DFT (LDA) gives trigonal ScAl₃N₄ [P3m1] a relative permittivity ε_r (electronic contribution, averaged over directions) of 5.306, an orientationally averaged refractive index in the long-wavelength limit of 2.303 and a birefringence Δn (n_e − n_o) of -0.007.

DFT (r2SCAN) predicts that a 2D sheet of Sc₂SeTe₂ (uniaxially strained in-plane by +2%, normal to a shortest lattice vector) has a valence band maximum below the vacuum level of 5.69 eV.

DFT (PBE) gives orthorhombic NbW [Cmm2] a volume per atom of 17.0 A^3/atom.

SevenNet-0 (machine-learned potential) predicts that tetragonal MnFePd₃Ni₃ [P4̄m2] (+0.5% uniaxial deformation along [110]) has a total energy per atom referenced to zero strain of 0.137 meV atom⁻¹ and a uniaxial normal stress (compression negative) of 0.676 GPa.